First-principles data

Formula, Symmetry, System, Theory, Gd isomer shift relative to the SmPd3 source [mm/s], Gd quadrupole coupling constant [mm/s], V_zz(Gd) [×10²¹ V/m²], Gd-site field-gradient asymmetry parameter
GdCd4O(BO3)3, Cm, Gd-155 Moessbauer spectrometry, r2SCAN meta-GGA, 0.52, -7.30, -16.6, 0.87